Computed values

crystal & space group & system & theory & result \\
\hline
CaAgSeCl & R-3m & - & DFT (LDA) & calculated smallest direct gap 1.574 eV \\
NaBC & P-6m2 & - & DFT (PBEsol) & formation energy -0.03 eV/atom \\
V₃Mo₂ & #166 & -0.75% uniaxial strain along [0001] & hybrid DFT (HSE06) & calculated band gap 0.00 eV \\
MgZn₂In₂Se₆ & #1 & -2% biaxial strain in the (100) plane & MACE-MPA-0 (machine-learned potential) & lowest optical phonon at the zone centre (negative if imaginary) 45.07 cm⁻¹ \\
ZrTi3S8 & R-3m & - & DFT (r2SCAN) & density 3.280 g/cm³; mean distance to the nearest neighbour 2.446 Å; lattice constant a 6.965 Å; lattice constant c 17.76 Å; mean distance from Ti to its 6 nearest neighbours 2.437 Å; mean distance from Zr to its 6 nearest neighbours 2.549 Å \\
ZrNiSb & #186 & on the lattice of TiNiSb & DFT (PBEsol) & resistivity times mean free path, ρλ (along c) 10.24 10⁻¹⁶ Ω m² \\
LaAl₂Sb & #123 & on the lattice of LaSn2Sb & DFT (r2SCAN) & calculated band gap 0.00 eV \\
Zr₂AgAl & #123 & +1.5% uniaxial strain along [110] & hybrid DFT (HSE06) & lowest optical phonon at the zone centre (negative if imaginary) 111.0 cm⁻¹ \\
PtSi & C2/m & - & SCAN & density of states within about 0.2 eV of the Fermi level 0.282 states/eV per atom; mean Fermi velocity 11.02 10⁵ m/s \\
PbLaLiSeTe₂ & #63 & - & DFT (PBEsol) & volume 28.9 Å³/atom \\
Bi2OSe2 & Cmc21 & - & DFT (PBEsol) & mean electron effective mass 0.29 m_e \\
RbRuF₆ & #166 & - & hybrid DFT (HSE06) & calculated band gap 3.74 eV \\